Formula & System & Functional & Remark & Solution energy relative to bulk Ru [eV] & Dissolution energy with respect to a free Ru atom [eV] \\
\hline
additional ruthenium atom in the amorphous Hf$_{2}$Si$_{2}$O$_{5}$N$_{2}$ matrix & in charge state +4, E$_{F}$ = (E$_{VBM}$ + E$_{CBM}$)/2, averaged over the most favourable site per cell & r²SCAN & not checked against measurements; a learned potential made the glass & 5.79 & -0.48 \\